{"formula": "Ga2In5P7", "sg": "Cm, #8", "case": "neutral vacant In site (Va_In) (site 3 of 3), 28-atom supercell, referenced to the pure elements", "xc": "PBE+D3(BJ)", "remark": "doubtful: it includes the strain energy of another functional's geometry", "formation energy E_f [eV]": 3.5}
{"formula": "CdZnO2", "sg": "P3m1", "case": "(11-20) surface, 8.4 Å film", "xc": "HSE03", "calculated E_gap [eV]": 1.9}
{"formula": "Br6CeLa", "sg": "P-6, #174", "case": "S substituting for Br (S_Br) (next to 8 Br, 1 Ce and 2 La), x_S = 16.7%", "xc": "PBEsol", "net magnetic moment of the simulation cell (spin only) [μ_B]": 0.000, "maximum local spin moment [μ_B]": 0.000}
{"formula": "LaNbO4", "sg": "I41/a", "case": "(001) surface, 8.6 Å film", "xc": "WC", "E_surf [J m-2]": 0.8}